Compound, System, Functional, Remark, Result
gaseous SiF3(Me-amd)⁻, "doublet, anion of: (N,N'-dimethylacetamidinato)trifluorosilane", ωB97X-D3(BJ), the ion is at best metastable, zero-point energy 3.790 eV
gaseous SiF2Br⁻, "singlet, anion of: bromodifluorosilyl radical", ωB97X-D3(BJ), -, zero-point energy 0.154 eV
gaseous SiMe2(OSiH3)⁺, "singlet, cation of: dimethyl(siloxo)silicon", ωB97X-D3(BJ), -, zero-point energy 2.840 eV
gaseous HfCp(NH2), name: amido(cyclopentadienyl)hafnium, ωB97X-D3(BJ), -, zero-point energy 2.924 eV
gaseous MoFCl2⁺, "triplet, cation of: dichlorofluoromolybdenum", ωB97X-D3(BJ), -, zero-point energy 0.128 eV
gaseous SnH2(PH3)⁺, "doublet, cation of: dihydrido(phosphine)tin", ωB97X-D3(BJ), -, zero-point energy 1.094 eV; lowest harmonic vibrational frequency 94 cm^-1; highest vibrational frequency in the harmonic approximation 2564 cm^-1
gaseous AlHPh⁺, "singlet, cation of: hydrido(phenyl)aluminium", ωB97X-D3(BJ), -, zero-point energy 2.669 eV
gaseous AsFBr2, name: dibromofluoroarsine, ωB97X-D3(BJ), -, zero-point energy 0.114 eV
gaseous Zn(O2CH)⁺, "singlet, cation of: (formato)zinc", ωB97X-D3(BJ), -, zero-point energy 0.651 eV; lowest harmonic vibrational frequency 371 cm^-1; highest vibrational frequency in the harmonic approximation 3161 cm^-1
gaseous IrCp(NH3)⁻, "doublet, rearranged, anion of: ammine(cyclopentadienyl)iridium", ωB97X-D3(BJ), -, zero-point energy 3.248 eV
gaseous HfF2(OH)⁻, "singlet, anion of: difluoro(hydroxo)hafnium", ωB97X-D3(BJ), -, zero-point energy 0.397 eV; lowest harmonic vibrational frequency 78 cm^-1; highest vibrational frequency in the harmonic approximation 3759 cm^-1
gaseous Cu(hfac)⁺, "doublet, cation of: (hexafluoroacetylacetonato)copper", ωB97X-D3(BJ), -, zero-point energy 1.853 eV